First-principles data

ScTaC2 (R-3m, No. 166), +0.8% biaxial strain in the (0001) plane | r²SCAN | density of states within about 0.2 eV of the Fermi level 0.127 states/eV per atom | energy relative to the unstrained cell 2.677 meV/atom | mean in-plane stress, positive in tension 4.428 GPa
SrCaHfAlO6 (F-43m, No. 216), -3% biaxial strain in the (001) plane | PBE | density of states within about 0.2 eV of the Fermi level 0.443 states/eV per atom | energy relative to the unstrained cell 24.73 meV/atom | mean in-plane stress, positive in tension -11.11 GPa
ZrTi2N3 (Immm, No. 71), +0.5% biaxial strain in the (001) plane | r2SCAN+rVV10 | density of states within about 0.2 eV of the Fermi level 0.415 states/eV per atom
Ti6GaBSb (P-6, No. 174), at 16 GPa | LDA | density of states within about 0.2 eV of the Fermi level 0.628 states/eV per atom
CuVOSe (Pmm2, No. 25) | PBEsol | density of states within about 0.2 eV of the Fermi level 0.577 states/eV per atom | mean Fermi velocity 2.887 10⁵ m/s | spin polarisation near the Fermi level 61.54 % | largest spin moment on one atom 1.656 μB
RuCo (R-3m, No. 166), on the lattice of RuIr | PBEsol | density of states within about 0.2 eV of the Fermi level 1.722 states/eV per atom | mean Fermi velocity 3.387 10⁵ m/s | spin polarisation near the Fermi level -19.94 % | largest spin moment on one atom 1.476 μB
HfZr3C4 (P4/mmm), -0.5% biaxial strain in the (001) plane | PBE | density of states within about 0.2 eV of the Fermi level 0.142 states/eV per atom
Sn (Fm-3m) | LDA+SOC | density of states within about 0.2 eV of the Fermi level 0.521 states/eV per atom | mean Fermi velocity 14.90 10⁵ m/s
Ni3PdSi4 (Pm, No. 6) | PBE | density of states within about 0.2 eV of the Fermi level 0.286 states/eV per atom
CrWN2 (Pmm2, No. 25) | PBEsol | density of states within about 0.2 eV of the Fermi level 0.611 states/eV per atom | mean Fermi velocity 3.429 10⁵ m/s
VAlO3 (R32) | PBE | density of states within about 0.2 eV of the Fermi level 0.508 states/eV per atom | spin polarisation near the Fermi level 100 % | largest spin moment on one atom 2.145 μB
Mn2PdPtNi4 (Pmm2, No. 25) | PBEsol | density of states within about 0.2 eV of the Fermi level 1.032 states/eV per atom | spin polarisation near the Fermi level 10.69 % | largest spin moment on one atom 3.439 μB